Y2CoNi3As4 (space group C222, No. 21) | r²SCAN | density of states within about 0.4 eV of the Fermi level 0.331 states/eV per atom | spin polarisation near the Fermi level 4.84 % | largest spin moment on one atom 1.394 μB
SrHfCu4Al2 (space group P-6m2, No. 187), Au_Cu (7-fold site), 1 in 16 | r²SCAN | density of states within about 0.4 eV of the Fermi level 0.436 states/eV per atom
WPt3 (space group P6_3/mmc, No. 194) | DFT-LDA | density of states within about 0.4 eV of the Fermi level 0.639 states/eV per atom
Ca3Cu7MgZn (space group R-3m, No. 166) | r2SCAN+rVV10 | density of states within about 0.4 eV of the Fermi level 0.464 states/eV per atom